Simulation summary

Formula; Symmetry; Case; Theory; Work function φ [eV]; observed
NbAlTe4; -; nanosheet; PBE; 4.80; -
fcc Cu; -; (111) surface plane, film 4.1 angstroms in thickness; PBEsol+D3(BJ); 4.86; work function = 4.89 eV (fcc, single crystal, (111) face)
hcp Zn; P63/mmc; (0001) surface, 14.8 Å film; PBE+D3(BJ); 4.11; work function = 4.26 eV ((0001) face, photoelectric)
rhombohedral CrTiC2; R-3m; (11-20) surface plane, film 4.4 angstroms in thickness; PBEsol; 4.35; -